2H-NbLiS2, point defect Br_S, 6.25% Br substitution by GGA-PBE => lattice constant a 3.372 Å, lattice constant c 13.08 Å, mean distance from the doped site to its 6 nearest neighbours 2.675 Å, change in volume per atom 1.303 %
Sn2GeSe6 [C2/m] by PBE+D3(BJ) => lattice constant a 13.65 Å, lattice constant b 3.761 Å, lattice constant c 8.866 Å, density 5.900 g/cm³, mean distance to the nearest neighbour 2.647 Å, β of the conventional cell 104.3 °